crystal & space group & method & holes' deformation potential [eV] \\
\hline
Zn3Te2Se & Cc & strained cells' levels (r²SCAN, without spin-orbit coupling) & 2.3 \\